Simulation summary

GGA-PBEsol run on Sr2SnO4 (P42/ncm), Rh substituting for Sr, 1 in 8 finished: net spin moment of the cell = 1 μB, largest spin moment on one atom = 0.666 μB
GGA-PBEsol run on hexagonal O3W (#191), Hf on the W site, 11.1% Hf substitution (remark: doubtful: the cells may be in different spin or electronic states, so their differences needn't come from the stated change) finished: net spin moment of the cell = 0.169 μB, largest spin moment on one atom = 0.014 μB
r²SCAN run on PdIn (Pm-3m), Fe substituting for Pd, 1 in 16 (remark: doubtful) finished: net spin moment of the cell = 2.241 μB
r²SCAN run on Cs3RbCd2Pb2 (Pm), neutral Cs vacancy (site 3 of 3), 32-atom cell finished: net spin moment of the cell = 1 μB, largest spin moment on one atom = 0.086 μB